Calculated properties

formula, system, method, remark, result
"La-Mo co-doped m-ZrO2 (P21/c), 12.5 cat% La and 6.25 cat% Mo", "σ = 0, single SQS configuration, Zr26La4Mo2O64", r²SCAN, not checked against measurements; the monoclinic phase is strongly distorted, calculated band-gap energy (counting any defect levels) 2.41 eV
layered hexagonal (held flat) AlN with Ga on 16.7% of the cation sites and Gd on 16.7% of the cation sites, "stress-free, one quasi-random Al32Ga8Gd8N48 cell", HSE06 on r2SCAN+rVV10 geometries, this method missed its lab check; 4f levels left out, calculated band-gap energy (counting any defect levels) 2.96 eV
"Hf0.5Zr0.5O2 + 6.25 at.% Mg (cation basis), orthorhombic Pbca, antipolar, with 3.12% of O sites empty to balance the dopant charge", "ε_xx = ε_yy = +2% referred to the polar phase's (001) plane, this phase's own lowest-energy orientation, one SQS realization, Hf15Zr15Mg2O62", LDA, not checked against measurements, calculated band-gap energy (counting any defect levels) 3.56 eV
perovskite BaTiO3 with 1 Zn substituting for Ti and 1 O vacancy per 8 formula units, "space group Cm, lowest-energy configuration sampled, fully relaxed at zero pressure", DD-PBE0 on r2SCAN+rVV10 geometries, not checked against measurements, calculated band-gap energy 3.46 eV